Computed values

Q: What does a collision-limit estimate on ωB97M(2)//PBE0-D3(BJ) give for the gas-phase reaction TaF4(NCO) → TaF4 + NCO (remark: not checked against measurements)?
A: The log10 of the upper limit to the high-pressure-limit rate constant (s⁻¹) at 200 °C is -30.2, the log10 of the upper limit to the high-pressure-limit rate constant (s⁻¹) at 300 °C is -21.7 and the log10 of the upper limit to the high-pressure-limit rate constant (s⁻¹) at 400 °C is -15.6.

Q: What does a collision-limit estimate on CCSD(T)//PBE0-D3(BJ) give for the gas-phase reaction WO2Cl2 → WOCl2 + O (remark: not checked against measurements; a ground state's spin is unsure)?
A: The log10 of the upper limit to the high-pressure-limit rate constant (s⁻¹) at 200 °C is -57.0, the log10 of the upper limit to the high-pressure-limit rate constant (s⁻¹) at 300 °C is -43.9 and the log10 of the upper limit to the high-pressure-limit rate constant (s⁻¹) at 400 °C is -34.7.

Task: estimate the a collision-limit estimate on PBE0-D3(BJ) result for the gas-phase reaction TiF(OH)3 → Ti(OH)3 + F (remark: not checked against measurements).
Answer: log10 of the upper limit to the high-pressure-limit rate constant (s⁻¹) at 200 °C -43.5, log10 of the upper limit to the high-pressure-limit rate constant (s⁻¹) at 300 °C -32.9 and log10 of the upper limit to the high-pressure-limit rate constant (s⁻¹) at 400 °C -25.5

Task: estimate the a collision-limit estimate on PBE0-D3(BJ) result for the gas-phase reaction [Pb(OiPr)2]2 → 2 Pb(OiPr)2 (remark: not checked against measurements).
Answer: log10 of the upper limit to the high-pressure-limit rate constant (s⁻¹) at 200 °C 2.1, log10 of the upper limit to the high-pressure-limit rate constant (s⁻¹) at 300 °C 5.5 and log10 of the upper limit to the high-pressure-limit rate constant (s⁻¹) at 400 °C 7.8

Task: estimate the a collision-limit estimate on CCSD(T)//PBE0-D3(BJ) result for the gas-phase reaction GeMe3(hmds) → GeMe3 + hmds (hmds: bis(trimethylsilyl)amido) (remark: not checked against measurements).
Answer: log10 of the upper limit to the high-pressure-limit rate constant (s⁻¹) at 200 °C -21.7, log10 of the upper limit to the high-pressure-limit rate constant (s⁻¹) at 300 °C -14.2 and log10 of the upper limit to the high-pressure-limit rate constant (s⁻¹) at 400 °C -8.9

Q: What does a collision-limit estimate on r²SCAN-D4//PBE0-D3(BJ) give for the gas-phase reaction Ba(EtCp)2 → Ba(EtCp) + EtCp (remark: not checked against measurements)?
A: The log10 of the upper limit to the high-pressure-limit rate constant (s⁻¹) at 200 °C is -18.6, the log10 of the upper limit to the high-pressure-limit rate constant (s⁻¹) at 300 °C is -11.7 and the log10 of the upper limit to the high-pressure-limit rate constant (s⁻¹) at 400 °C is -6.9.

Task: estimate the a collision-limit estimate on r²SCAN-D4//PBE0-D3(BJ) result for the gas-phase reaction NBr → N + Br (remark: not checked against measurements).
Answer: log10 of the upper limit to the high-pressure-limit rate constant (s⁻¹) at 200 °C -11.0, log10 of the upper limit to the high-pressure-limit rate constant (s⁻¹) at 300 °C -6.5 and log10 of the upper limit to the high-pressure-limit rate constant (s⁻¹) at 400 °C -3.3

Task: estimate the a collision-limit estimate on CCSD(T)//PBE0-D3(BJ) result for the gas-phase reaction YCp2Me → YCp2 + Me (remark: not checked against measurements; the program warned about an electronic state).
Answer: log10 of the upper limit to the high-pressure-limit rate constant (s⁻¹) at 200 °C -14.2, log10 of the upper limit to the high-pressure-limit rate constant (s⁻¹) at 300 °C -8.7 and log10 of the upper limit to the high-pressure-limit rate constant (s⁻¹) at 400 °C -4.8